First-principles data

| Crystal | Space group | Case | Method | Remark | Result |
|---|---|---|---|---|---|
| ScSeH | P-6m2, No. 187 | - | DFT-r2SCAN | - | theoretical E_gap 1.07 eV |
| intermetallic MgPt6Cu | Fm-3m, No. 225 | - | DFT-r2SCAN | - | volume per atom 14.8 Å³ per atom |
| intermetallic Nb3IrNi2 | P4/mmm, No. 123 | - | DFT-r2SCAN | - | formation enthalpy -0.26 eV per atom |
| Ga4N3As | P3m1, No. 156 | +3% uniaxial strain along [1-100], other dimensions held | DFT-HSE06 | - | average DOS within approximately ±0.2 eV of the Fermi level 0.051 states/eV per atom; strain energy 9.187 meV atom⁻¹; axial stress under uniaxial loading (tensile positive) 6.872 GPa |
| strontium ruthenium silver nitride (Sr2RuAgN) | P4/mmm, No. 123 | - | DFT-r2SCAN | - | volume per atom 22.3 Å³ per atom |
| intermetallic WMoSn | I4/mmm, No. 139 | +0.5% biaxial strain in the (001) plane | optB88-vdW | - | theoretical E_gap 0.00 eV |
| Ag3NbO4 | Imm2 | - | DFT-r2SCAN | doubtful: it relaxed to a cell whose proportions differ from the given one's by over 8%; without LO-TO splitting | highest phonon wavenumber at q = 0 (without LO–TO splitting) 861 cm-1 |
| hafnium niobium germanide (Hf2NbGe) | P4/mmm, No. 123 | - | HISS | - | average DOS within approximately ±0.2 eV of the Fermi level 0.482 states/eV per atom; average band velocity magnitude at EF 4.573 10⁵ m/s |
| SiS2 | C2221, No. 20 | - | r²SCAN+D4 | - | frequency of the lowest Γ-point optical mode (negative values denote imaginary frequencies) -45.47 cm-1; average high-frequency dielectric constant 4.913; isotropically averaged refractive index n(λ → ∞) 2.216 |
| intermetallic TiWZn4 | P4/mmm, No. 123 | - | DFT-PBEsol | - | ρλ product along [001] 25.95 10⁻¹⁶ Ω m² |
| Hf6CNO | P312, No. 149 | -3% uniaxial strain along [1-100] | vdW-DF-cx | - | theoretical E_gap 0.00 eV |
| CsGaPH | P3m1, No. 156 | - | DFT-HSE06 | - | formation enthalpy -0.40 eV per atom |